First-principles data

[r2SCAN+rVV10] sodium lanthanum tantalum oxide (NaLa2TaO6) (R3): bulk modulus = 83 GPa, shear modulus = 52 GPa, Young's modulus = 130 GPa
[r2SCAN+U] iron oxide (Fe7O8) (Immm): net moment = 0.40 μB per atom